{"formula": "Ge", "case": "defect pair of substitutional Sn and substitutional Bi (Sn_Ge–Bi_Ge), at the measured lattice, charge +1", "xc": "DFT-r2SCAN", "remark": "such values missed their lab check; one k-point can split like atoms by about 0.3 eV", "initial-state Ge 2p BE shift vs. the perfect crystal (avg. of 3 atoms, 3.2 Å from defect center) [eV]": 0.09, "initial-state Ge 2p BE shift vs. the perfect crystal (avg. of 3 atoms, 3.4 Å from defect center) [eV]": 0.39, "initial-state Ge 2p BE shift vs. the perfect crystal (avg. of 2 atoms, 4.2 Å from defect center) [eV]": 0.20, "initial-state Ge 2p BE shift vs. the perfect crystal (avg. of 5 atoms, 4.3 Å from defect center) [eV]": 0.24, "initial-state Ge 2p BE shift vs. the perfect crystal (avg. of 3 atoms, 5.1 Å from defect center) [eV]": 0.14, "initial-state Ge 2p BE shift vs. the perfect crystal (avg. of 3 atoms, 5.2 Å from defect center) [eV]": 0.21}